Calculated properties

- At₂O₁₅S₄ (P1, triclinic): r2SCAN+rVV10 energy above hull (E_hull) 0.0 meV atom⁻¹, ρ 4.37 g/cc, formation energy per atom including spin-orbit coupling -1.112 eV/atom
- Co₂Ge₂Pr (I4/mmm, tetragonal): r²SCAN formation energy -0.5 eV/atom
- FeK₆S₄ (P6₃mc, hexagonal): r2SCAN+rVV10 highest spin moment in any atom-centred sphere 3.33 Bohr magnetons, mean spin splitting ⟨ΔE_s⟩ of the filled bands (topmost 1 eV) 0.001 eV, average spin splitting in the lowest 1 eV of unoccupied states 0.020 eV
- LaLi₂O₂PuSe₂ (P4mm, tetragonal): r²SCAN La quadrupolar coupling constant C_Q (absolute value) 42.1 MHz, position of the highest-frequency peak in the lanthanum NQR spectrum 8.98 MHz, electric field gradient V_zz at O -1.44 ×10²¹ V/m², η of the EFG at O 0.68, O quadrupolar coupling constant C_Q (absolute value) 0.889 MHz, position of the highest-frequency peak in the oxygen NQR spectrum 0.248 MHz
- C₁₄H₁₂O₄ (P-1, triclinic): r2SCAN+rVV10 electron effective mass for density of states calculations 3.8 m0, 300 K effective density of conduction-band states N_C 1.9e+20 per cm³, energy offset of the second conduction band from the first 0.12 eV, effective mass of holes 7.1 m0, valence band DOS mass 8.5 m0, effective density of states in the valence band at 300 K 6.2e+20 per cm³
- BaCd₁₁ (I4₁/amd, tetragonal): r²SCAN electric field gradient V_zz at Ba -0.61 ×10²¹ V/m², η of the EFG at Ba 0.00, Ba quadrupolar coupling constant C_Q (absolute value) 3.50 MHz, position of the highest-frequency peak in the barium NQR spectrum 1.75 MHz
- Ga₂PdPt (P2₁, monoclinic): r²SCAN ħω_p 3.65 eV, rms Fermi velocity ⟨v_F²⟩^(1/2) 5.93 ×10⁵ m/s, interconnect figure of merit ρλ 22.6 ×10⁻¹⁶ Ω m², plasma frequency along the direction where it is lowest 3.42 eV, Drude plasma energy (maximum over directions) 3.85 eV, product of resistivity and electron mean free path along the most favourable axis 20.6 ×10⁻¹⁶ Ω m²
- AuBa₂ (P-3m1, trigonal): r2SCAN+rVV10 (remark: metallic, and in good metals electrons carry most of the heat) r²SCAN Wiedemann-Franz electronic thermal conductivity κ_el at 300 K 21 W m⁻¹ K⁻¹, B/G 2.30, longitudinal sound velocity 2.00 km/s, S-wave velocity V_S 1.05 km/s, mean sound speed 1.17 km/s, Debye temperature 96 K, minimum phonon thermal conductivity 0.17 W m⁻¹ K⁻¹
- OP₃Sr₃Ta (Pnma, orthorhombic): r2SCAN+rVV10 Ta–O nearest-neighbor distance 1.88 angstrom, Ta–P nearest-neighbor distance 2.36 angstrom, Sr–O nearest-neighbor distance 2.48 angstrom
- Ga₄SrY (I-4m2, tetragonal): r²SCAN density of states at the Fermi level 0.51 per eV per atom
- AtBrN₂Sr₄ (R-3m, rhombohedral): r2SCAN+rVV10 shifted to the HSE06 gap n_⊥c (λ = 589 nm) 2.37, index of refraction along c at a wavelength of 589 nm 2.41
- CrLaO₆Sb (Cc, monoclinic): HSE theoretical smallest direct gap 2.86 eV, theoretical SOC-corrected band gap 2.80 eV
- ZrTaAu (P4/nmm): r²SCAN atomic volume 19 Å^3/atom
- F₉KRb₃Zn₂ (P-3m1, trigonal): r²SCAN mean Rb Bader volume 24.6 Å^3, mean K Bader volume 16.6 Å^3, mean Zn Bader volume 8.0 Å^3, mean F Bader volume 14.6 Å^3
- orthorhombic BaSi2 (Pnma): r2SCAN shifted to the HSE06 gap index of refraction for a-polarized light (589 nm) 3.75, n (E ∥ b, λ = 589 nm) 4.50, index of refraction along c at a wavelength of 589 nm 4.36
- Ba3InAlSn2 (Imm2): r²SCAN mean Ba Bader volume 32.7 Å^3, mean In Bader volume 37.2 Å^3, mean Al Bader volume 23.9 Å^3, mean Sn Bader volume 50.6 Å^3
- Br₂FSnTl (P2₁/m, monoclinic): HSE theoretical smallest direct gap 3.44 eV, theoretical SOC-corrected band gap 3.13 eV, theoretical E_g^dir (with SOC) 3.32 eV
- Ni₄PdSe₈ (C2/m, monoclinic): r²SCAN density of states at the Fermi level 0.51 per eV per atom
- Ac₂O₆Tc (P2₁/c, monoclinic): HSE theoretical smallest direct gap 1.39 eV
- CuIr₂Rh₂ (P-3m1, trigonal): r²SCAN Rh 4d orbital occupancy per atom 8.2, occupied Rh 4d band centre relative to E_F -2.96 eV, Ir 5d orbital occupancy per atom 7.8, occupied Ir 5d band centre relative to E_F -4.10 eV, Cu 3d orbital occupancy per atom 9.7, occupied Cu 3d band centre relative to E_F -2.67 eV
- C₉H₆EuN₃O₇ (P-1, triclinic): r2SCAN+rVV10 mean Eu Bader volume 15.1 Å^3, mean C Bader volume 7.8 Å^3, mean O Bader volume 16.3 Å^3, mean N Bader volume 13.9 Å^3, mean H Bader volume 4.0 Å^3
- Ba2RhAu3In4 (P-4m2): r²SCAN Ba 5d PDOS at E_F (states/eV/Ba atom) 0.53, Rh 4d PDOS at E_F (states/eV/Rh atom) 0.74, Au 5d PDOS at E_F (states/eV/Au atom) 0.090, In 5s PDOS at E_F (states/eV/In atom) 0.062, In 5p PDOS at E_F (states/eV/In atom) 0.62
- ZrTiPdAg (P4mm): r²SCAN magnetization M 0.0 μB/atom
- InZnZr (Amm2, orthorhombic): r²SCAN worst-axis ρ_0λ 27.5 ×10⁻¹⁶ Ω m²